Computed values

near-interfacial V_O defect with one H atom added, a-Al₂O₃ on a-SiO₂ (2.1 Å into the amorphous Al2O3 from interface 1) was studied in TASK (remark: one site in one model; a metastable level in HSE06; the defect moves or rebonds away from this site; includes a wider rearrangement of the stack; the same calculation in HSE06 missed its lab check), where its (0/-1) charge transition level above the a-Al₂O₃ VBM equals 3.38 eV.
P on In's site near the interface of Al2O3 on In-terminated InP(001) (0.4 Å into the InP from interface 1, the upper cation-terminated (001) face of InP against Al2O3, at a site bonded to 3 O + 2 P) was studied in hybrid DFT (HSE06) (remark: one site in one model; one charge is only metastable; a charge may be bound only by the small cell; this method missed its lab check), where its (0/-2) charge transition level above the a-Al₂O₃ VBM equals 3.48 eV and its conduction band minimum of amorphous Al₂O₃ minus the (0/-2) charge transition level equals 1.96 eV.